DFT results

Q: What does r²SCAN give for a Pd_Al center in AlN?
A: The distance from the Pd atom to its nearest neighbour, N (charge -1) is 2.15 Å, the displacement of the Pd atom from the lattice site (charge -1) is 0.07 Å, the distance from the Pd atom to its nearest neighbour, N (charge -2) is 2.16 Å, the displacement of the Pd atom from the lattice site (charge -2) is 0.33 Å, the distance from the Pd atom to its nearest neighbour, N (charge -3) is 2.18 Å and the displacement of the Pd atom from the lattice site (charge -3) is 0.39 Å.

Q: What does r²SCAN give for a Pd_Si center in alpha-Si₃N₄ (Wyckoff position 6c, coordinated by 4 N at an average distance of 1.74 Å)?
A: The distance from the Pd atom to its nearest neighbour, N (charge -4) is 2.06 Å and the displacement of the Pd atom from the lattice site (charge -4) is 0.74 Å.

Q: What does r²SCAN give for Pd on Ga's site in wurtzite GaN in P63mc?
A: The distance from the Pd atom to its nearest neighbour, N (charge +2) is 1.99 Å, the displacement of the Pd atom from the lattice site (charge +2) is 0.05 Å, the distance from the Pd atom to its nearest neighbour, N (charge +1) is 2.03 Å, the displacement of the Pd atom from the lattice site (charge +1) is 0.02 Å, the distance from the Pd atom to its nearest neighbour, N (charge 0) is 2.09 Å and the displacement of the Pd atom from the lattice site (charge 0) is 0.02 Å.

Task: estimate the HSE06 result for a Pd_B center in hexagonal BN.
Answer: distance from the Pd atom to its nearest neighbour, N (charge +1) 1.89 Å, displacement of the Pd atom from the lattice site (charge +1) 1.11 Å, distance from the Pd atom to its nearest neighbour, N (charge 0) 1.88 Å, displacement of the Pd atom from the lattice site (charge 0) 1.25 Å, distance from the Pd atom to its nearest neighbour, N (charge -1) 2.02 Å and displacement of the Pd atom from the lattice site (charge -1) 1.25 Å